Computed values

ordered TaW0.5Mo0.5 (Fm-3m, #225) by HSE06 → density of states within about 0.4 eV of the Fermi energy 0.643 states/eV per atom
V2Se3(010) (Cm, #8), 10.3 Å film by r2SCAN → net magnetic moment μ 0.8 μ_B/atom
MgCd2S3, (10-10) film, about 10 Å thick ({211} on the underlying cubic axes), with Mn for the outermost Cd by LDA → net magnetic moment μ 0.6 μ_B/atom
NaBeP(100) (P4/nmm, #129), 5.6 Å film by WC → E_vac − E_CBM 3.0 eV
Nb5Ru6Pd (Immm), (010) surface, 10.1 Å film by r2SCAN → surface formation energy 2.4 J/m^2
Hf2TaS3Se3 (R3, #146), sheet, 2 layers by rVV10 → density of states within about 0.2 eV of the Fermi energy 0.447 states/eV per atom
LaRh4Sn6(001) (I-42m, #121), 14.4 Å film by PBEsol → density of states within about 0.2 eV of the Fermi energy 0.545 states/eV per atom
Ca3Mg4(0001) (P63/m, #176), 10.9 Å film by r2SCAN → surface formation energy 0.6 J/m^2